formula	space group	system	theory	remark	result	expt.
Hf6Zr2N	Fm-3m	(111) surface, 10.3 Å film	PBEsol	-	work function φ 4.53 eV	-
silver	Im-3m	-	LDA	-	optical reflectivity at a wavelength of 589 nm 94.33 %; n at 589 nm 0.135; n at 193 nm 1.068; imaginary part of the refractive index at 193 nm 1.193	Ag (Fm-3m): refractive index 0.06 (at 600 nm)
WRh3	I4/mmm	-	SOGGA	-	DOS near E_F (about ±0.2 eV) 0.725 states/eV per atom	-
NbVC	Pnma	(100) surface, 15.7 Å film	PBEsol	-	DOS near E_F (about ±0.2 eV) 0.649 states/eV per atom	-
ordered Hg0.4Zn0.6Te	Cm	(010) surface, thickness t = 8.8 Å	LDA	doubtful: it includes the strain energy of another functional's geometry	surface energy σ 0.32 J/m2	-
Al3Ru4Mo	I4/mmm	Ru(Mo)⁰ center, cell size N_atoms = 32	r2SCAN	-	average outward relaxation of the first-neighbor shell around the defect 0.004 Å; maximum host-atom displacement 0.012 Å	-
bismuth(III) sulfide	R-3c	(0001) surface, thickness t = 6.2 Å	r2SCAN+D4	-	surface energy σ 0.41 J/m2	-
Ga2InTeSe2	P1	V(In)⁰ center (next to 1 Ga and 3 Se), cell size N_atoms = 36	HSE06+D3(BJ)	-	calculated widest band gap in the vicinity of the Fermi level 1.026 eV; calculated highest occupied to lowest unoccupied eigenvalue gap 0.000 eV	-
Sr2ZnPBi	P-1	-	HSE06	-	calculated widest band gap in the vicinity of the Fermi level 0.791 eV; calculated highest occupied to lowest unoccupied eigenvalue gap 0.791 eV	-
Rh2WO6	P42/mnm	Cr substituting for W, 1 in 4	r2SCAN	-	DOS near E_F (about ±0.4 eV) 0.251 states/eV per atom; net μ_spin per cell 0.004 μ_B; maximum local spin moment 2.039 μ_B	-
GaZn2V	P4/mmm	O(i)⁰ center, cell size N_atoms = 32	r2SCAN	-	DOS near E_F (about ±0.4 eV) 0.337 states/eV per atom; near-E_F spin polarization 2.38 %; net μ_spin per cell 2.433 μ_B; maximum local spin moment 1.425 μ_B	-
TaNb14Rh	P4/mmm	neutral Nb vacancy (site 3 of 5), 32-atom cell	r2SCAN+rVV10	-	DOS near E_F (about ±0.4 eV) 1.024 states/eV per atom	-
Bi3O4Br	P4/mmm	Bi(i)⁰ center, cell size N_atoms = 32	r2SCAN	-	maximum host-atom displacement 1.352 Å	-
Co3Ru3Ta2	Pmm2	-	HSEsol	-	DOS near E_F (about ±0.4 eV) 0.655 states/eV per atom	-
potassium lanthanum sulfide	R-3m	(11-20) surface, thickness t = 6.4 Å	HSE06	-	mean nearest-neighbour distance 2.881 Å; film thickness t from the outermost nuclear positions 4.324 Å; smallest interatomic separation 2.729 Å	-
SrRu2SiP	I4mm	neutral O interstitial, 25-atom cell	HSE06	-	DOS near E_F (about ±0.4 eV) 0.267 states/eV per atom	-
rubidium chloride	R3m	Ba(Rb) center (site 1 of 2), 1 in every 14 substituted	PBEsol	doubtful: the moment doesn't fit the electron count, so bands are partly filled on this k-mesh	net μ_spin per cell 0.749 μ_B; maximum local spin moment 0.013 μ_B	-
W3MoSi2C6	P3m1	neutral Si vacancy (site 1 of 2), 48-atom cell	v2-sregTM	-	DOS near E_F (about ±0.4 eV) 0.432 states/eV per atom	-
InMnV6	Pm-3	v(In)⁰ center, cell size N_atoms = 32	HSE06	-	DOS near E_F (about ±0.4 eV) 0.849 states/eV per atom	-
La5GeSi2	Fmmm	V(Si)⁰ center, cell size N_atoms = 32	r2SCAN	-	DOS near E_F (about ±0.4 eV) 1.049 states/eV per atom	-
Sc3Zr	P63/mmc	(0001) surface, 10.1 Å film	HSE06	-	DOS near E_F (about ±0.2 eV) 1.238 states/eV per atom	-
IrSbAs	-	(001)-oriented slab, ~9 Å thick, indexed on the ordered crystal's axes, outermost As replaced by Bi	PBEsol	-	DOS near E_F (about ±0.2 eV) 0.491 states/eV per atom	-
In3AsSb2	Cm	Te(Sb) center (next to 5 In and 1 Sb), 1 in every 8 substituted	vdW-DF-C09	-	DOS near E_F (about ±0.4 eV) 0.360 states/eV per atom	-
Co2Pd3Ni4	C2/m	(110) surface, 10.2 Å film	LDA	-	work function φ 4.81 eV	-
LaZn2As2	P-3m1	-	vdW-DF2	doubtful: it includes the strain energy of another functional's geometry	formation energy -0.57 eV per atom	-
δ-Ni2Al3	-	Bi(Ni) center, 1 in every 12 substituted	mBEEF	-	DOS near E_F (about ±0.4 eV) 0.230 states/eV per atom	-
ordered Sr1.5Ca0.5Zn	P4/mmm	-	PET-OMat-S (machine-learned potential)	-	formation energy -0.13 eV per atom	-
Sn3AsTe2	C2/m	(001) surface, thickness t = 13.1 Å	r2SCAN	-	calculated band gap E_g 0.00 eV	-
ordered Hf0.5Zr0.5SSe	P2_1/m	-	rVV10	-	V/N 24.6 Å³/atom	-
InAu2Sb	P-6m2	-	PBEsol	-	V/N 22.4 Å³/atom	-
Mg2Pt	I4/mcm	Al substituting for Mg, 1 in 16	PBEsol	-	DOS near E_F (about ±0.4 eV) 0.327 states/eV per atom	-
lithium hexafluorovanadate(III)	C2/c	-	r2SCAN+rVV10	-	maximum local spin moment 1.630 μ_B	-